Computed values

Compound, Symmetry, System, Functional, Remark, Result
BaSb, P-62m, positive charge carriers (holes), HSE06 with spin–orbit coupling, -, Seebeck coefficient at 300 K (doping 1e+21 per cm³) 20 μV/K
zinc sulfide, P63mc, positive charge carriers (holes), r2SCAN with spin–orbit coupling, -, Seebeck coefficient at 300 K (doping 1e+18 per cm³) 562 μV/K; Seebeck coefficient at 300 K (doping 1e+20 per cm³) 192 μV/K
scandium aluminate, P21/m, n-type carriers, HSE06 with spin–orbit coupling, -, Seebeck coefficient at 300 K (doping 1e+18 per cm³) -622 μV/K; Seebeck coefficient at 300 K (doping 1e+19 per cm³) -425 μV/K; Seebeck coefficient at 300 K (doping 1e+20 per cm³) -236 μV/K; Seebeck coefficient at 300 K (doping 1e+21 per cm³) -91 μV/K
InAl3Te4, P63mc, positive charge carriers (holes), r2SCAN with spin–orbit coupling, "The undoped crystal's own electrons and holes change the coefficient by 10 μV/K or more up to 10¹⁸ per cm³ at 900 K, and the second set's often at heavier doping and lower temperature too. Those values hang on the gap, and on giving electrons and holes the same relaxation time. r2SCAN usually makes a gap too narrow. HSE06 gives these bands a gap of 1.27 eV", Seebeck coefficient at 300 K (doping 1e+21 per cm³) 9 μV/K
Ba2SnS4, P21/c, n-type carriers, r2SCAN with spin–orbit coupling, -, Seebeck coefficient at 300 K (doping 1e+21 per cm³) -35 μV/K
Ba2BiSbS5, Cmc21, holes, r2SCAN with spin–orbit coupling, "The undoped crystal's own electrons and holes change the coefficient by 10 μV/K or more up to 10²⁰ per cm³ at 300 K, up to 10²⁰ at 600 K and up to 10²⁰ at 900 K, and the second set's often at heavier doping and lower temperature too. Those values hang on the gap, and on giving electrons and holes the same relaxation time. r2SCAN can close a real gap. HSE06 gives these bands a gap of 0.22 eV", Seebeck coefficient at 300 K (doping 1e+21 per cm³) 19 μV/K
YAg2ScO4, P-3m1, n-type carriers, HSE06 with spin–orbit coupling, -, Seebeck coefficient at 300 K (doping 1e+21 per cm³) -30 μV/K
CaGaGe, P63/mmc, positive charge carriers (holes), r2SCAN with spin–orbit coupling, "The undoped crystal's own electrons and holes change the coefficient by 10 μV/K or more up to 10²¹ per cm³ at 300 K, up to 10²¹ at 600 K and up to 10²¹ at 900 K, and the second set's often at heavier doping and lower temperature too. Those values, of which some even have their sign reversed, hang on the overlap, and on giving electrons and holes the same relaxation time. r2SCAN can close a real gap. HSE06 gives these bands no gap", Seebeck coefficient at 300 K (doping 1e+18 per cm³) -18 μV/K; Seebeck coefficient at 300 K (doping 1e+19 per cm³) -18 μV/K; Seebeck coefficient at 300 K (doping 1e+20 per cm³) -18 μV/K
Ca5Al2Sb6, Pbam, positive charge carriers (holes), HSE06 with spin–orbit coupling, -, Seebeck coefficient at 300 K (doping 1e+21 per cm³) 8 μV/K
titanium aluminum carbide 312 MAX phase, -, n-type carriers, r2SCAN with spin–orbit coupling, "The undoped crystal's own electrons and holes change the coefficient by 10 μV/K or more up to 10²¹ per cm³ at 300 K, up to 10²¹ at 600 K and up to 10²¹ at 900 K, and the second set's often at heavier doping and lower temperature too. Those values, of which some even have their sign reversed, hang on the overlap, and on giving electrons and holes the same relaxation time. r2SCAN can close a real gap. HSE06 gives these bands no gap", Seebeck coefficient at 300 K (doping 1e+21 per cm³) 9 μV/K
D024 TiNi3, -, n-type carriers, r2SCAN with spin–orbit coupling, "The undoped crystal's own electrons and holes change the coefficient by 10 μV/K or more up to 10²¹ per cm³ at 300 K, up to 10²¹ at 600 K and up to 10²¹ at 900 K, and the second set's often at heavier doping and lower temperature too. Those values, of which some even have their sign reversed, hang on the overlap, and on giving electrons and holes the same relaxation time", Seebeck coefficient at 300 K (doping 1e+20 per cm³) -3 μV/K; Seebeck coefficient at 300 K (doping 1e+21 per cm³) -3 μV/K
Sr2Bi3, Pnna, n-type carriers, HSE06 with spin–orbit coupling, -, Seebeck coefficient at 300 K (doping 1e+18 per cm³) -7 μV/K; Seebeck coefficient at 300 K (doping 1e+19 per cm³) -7 μV/K; Seebeck coefficient at 300 K (doping 1e+20 per cm³) -7 μV/K
rubidium disilicate, C2/c, positive charge carriers (holes), r2SCAN with spin–orbit coupling, "The holes are so heavy that they may hop rather than move in bands, which the calculation assumes", Seebeck coefficient at 300 K (doping 1e+21 per cm³) 128 μV/K
β-Na2S2, P63/mmc, electrons, r2SCAN with spin–orbit coupling, -, Seebeck coefficient at 300 K (doping 1e+21 per cm³) -24 μV/K
TaVO5, P21/c, electrons, hybrid DFT (HSE06), -, Seebeck coefficient at 300 K (doping 1e+21 per cm³) -18 μV/K
Bi4Te3S3, R3m, positive charge carriers (holes), r2SCAN with spin–orbit coupling, "The undoped crystal's own electrons and holes change the coefficient by 10 μV/K or more up to 10¹⁹ per cm³ at 300 K, up to 10²⁰ at 600 K and up to 10²⁰ at 900 K, and the second set's often at heavier doping and lower temperature too. Those values, of which some even have their sign reversed, hang on the gap, and on giving electrons and holes the same relaxation time. r2SCAN usually makes a gap too narrow. HSE06 gives these bands a gap of 0.03 eV", Seebeck coefficient at 300 K (doping 1e+21 per cm³) 39 μV/K
Sb3SeS3, P-1, n-type carriers, r2SCAN with spin–orbit coupling, "The undoped crystal's own electrons and holes change the coefficient by 10 μV/K or more up to 10²¹ per cm³ at 300 K, up to 10²¹ at 600 K and up to 10²¹ at 900 K, and the second set's often at heavier doping and lower temperature too. Those values, of which some even have their sign reversed, hang on the overlap, and on giving electrons and holes the same relaxation time. r2SCAN can close a real gap. HSE06 gives these bands no gap", Seebeck coefficient at 300 K (doping 1e+20 per cm³) -1 μV/K
ThB2O5, C2/c, n-type carriers, HSE06 with spin–orbit coupling, -, Seebeck coefficient at 300 K (doping 1e+21 per cm³) -19 μV/K
α-germanium telluride, R3m, n-type carriers, HSE06 with spin–orbit coupling, -, Seebeck coefficient at 300 K (doping 1e+18 per cm³) -413 μV/K; Seebeck coefficient at 300 K (doping 1e+19 per cm³) -222 μV/K; Seebeck coefficient at 300 K (doping 1e+20 per cm³) -88 μV/K; Seebeck coefficient at 300 K (doping 1e+21 per cm³) -66 μV/K
pyrite-type ruthenium ditelluride, -, positive charge carriers (holes), HSE06 with spin–orbit coupling, -, Seebeck coefficient at 300 K (doping 1e+18 per cm³) 653 μV/K; Seebeck coefficient at 300 K (doping 1e+19 per cm³) 455 μV/K; Seebeck coefficient at 300 K (doping 1e+20 per cm³) 262 μV/K; Seebeck coefficient at 300 K (doping 1e+21 per cm³) 101 μV/K
Cs2PbO3, Cmcm, positive charge carriers (holes), HSE06 with spin–orbit coupling, -, Seebeck coefficient at 300 K (doping 1e+21 per cm³) 82 μV/K
C4H14F5N2Sc, Ibam, n-type carriers, HSE06 with spin–orbit coupling, -, Seebeck coefficient at 300 K (doping 1e+18 per cm³) -792 μV/K; Seebeck coefficient at 300 K (doping 1e+19 per cm³) -594 μV/K; Seebeck coefficient at 300 K (doping 1e+20 per cm³) -395 μV/K; Seebeck coefficient at 300 K (doping 1e+21 per cm³) -195 μV/K
sulphotsumoite (Bi3Te2S), -, n-type carriers, HSE06 with spin–orbit coupling, -, Seebeck coefficient at 300 K (doping 1e+18 per cm³) 66 μV/K; Seebeck coefficient at 300 K (doping 1e+19 per cm³) 36 μV/K; Seebeck coefficient at 300 K (doping 1e+21 per cm³) -24 μV/K
ThPSe, P4/nmm, positive charge carriers (holes), r2SCAN with spin–orbit coupling, "The undoped crystal's own electrons and holes change the coefficient by 10 μV/K or more up to 10²¹ per cm³ at 300 K, up to 10²¹ at 600 K and up to 10²¹ at 900 K, and the second set's often at heavier doping and lower temperature too. Those values hang on the overlap, and on giving electrons and holes the same relaxation time. r2SCAN can close a real gap", Seebeck coefficient at 300 K (doping 1e+18 per cm³) 0 μV/K; Seebeck coefficient at 300 K (doping 1e+19 per cm³) 0 μV/K; Seebeck coefficient at 300 K (doping 1e+20 per cm³) 0 μV/K; Seebeck coefficient at 300 K (doping 1e+21 per cm³) 2 μV/K
Sr5Bi2OS, P4/mmm, n-type carriers, HSE06 with spin–orbit coupling, -, Seebeck coefficient at 300 K (doping 1e+18 per cm³) -383 μV/K; Seebeck coefficient at 300 K (doping 1e+19 per cm³) -197 μV/K; Seebeck coefficient at 300 K (doping 1e+20 per cm³) -66 μV/K; Seebeck coefficient at 300 K (doping 1e+21 per cm³) -35 μV/K
21H-silicon carbide, -, positive charge carriers (holes), r2SCAN with spin–orbit coupling, -, Seebeck coefficient at 300 K (doping 1e+18 per cm³) 591 μV/K; Seebeck coefficient at 300 K (doping 1e+19 per cm³) 395 μV/K; Seebeck coefficient at 300 K (doping 1e+20 per cm³) 213 μV/K; Seebeck coefficient at 300 K (doping 1e+21 per cm³) 79 μV/K
post-perovskite calcium stannate, -, positive charge carriers (holes), HSE06 with spin–orbit coupling, -, Seebeck coefficient at 300 K (doping 1e+18 per cm³) 763 μV/K; Seebeck coefficient at 300 K (doping 1e+19 per cm³) 565 μV/K; Seebeck coefficient at 300 K (doping 1e+20 per cm³) 369 μV/K; Seebeck coefficient at 300 K (doping 1e+21 per cm³) 187 μV/K
monoclinic Bi2Te2O5(TeO3)2, -, positive charge carriers (holes), r2SCAN with spin–orbit coupling, "The holes are so heavy that they may hop rather than move in bands, which the calculation assumes", Seebeck coefficient at 300 K (doping 1e+18 per cm³) 680 μV/K; Seebeck coefficient at 300 K (doping 1e+19 per cm³) 481 μV/K; Seebeck coefficient at 300 K (doping 1e+20 per cm³) 284 μV/K; Seebeck coefficient at 300 K (doping 1e+21 per cm³) 94 μV/K
RbCuO, I4/mmm, positive charge carriers (holes), HSE06 with spin–orbit coupling, "The holes are so heavy that they may hop rather than move in bands, which the calculation assumes", Seebeck coefficient at 300 K (doping 1e+18 per cm³) 750 μV/K; Seebeck coefficient at 300 K (doping 1e+19 per cm³) 552 μV/K; Seebeck coefficient at 300 K (doping 1e+20 per cm³) 353 μV/K; Seebeck coefficient at 300 K (doping 1e+21 per cm³) 148 μV/K
AgNO3, Pbca, holes, HSE06 with spin–orbit coupling, -, Seebeck coefficient at 300 K (doping 1e+21 per cm³) 71 μV/K
Sr2CaSe3, P-3m1, positive charge carriers (holes), HSE06 with spin–orbit coupling, -, Seebeck coefficient at 300 K (doping 1e+21 per cm³) 33 μV/K
Y2S3, Pnma, holes, HSE06 with spin–orbit coupling, -, Seebeck coefficient at 300 K (doping 1e+21 per cm³) 30 μV/K